Simulation summary

[TASK] interstitial O near the a-HfO2/a-In2O3 interface, 1.7 Å into the amorphous HfO2 from interface 2, bonded to 2 In + 1 O at charge +2, bonded to 2 Hf + 1 In at charge -2 (remark: one site in one model; a metastable level in HSE06; not converged with the cell's size; its depth differs with its charge; the same calculation in HSE06 missed its lab check): thermodynamic transition level ε(+2/+1) relative to the valence band maximum of amorphous In2O3 = 0.82 eV, thermodynamic transition level ε(+1/0) relative to the valence band maximum of amorphous In2O3 = 0.57 eV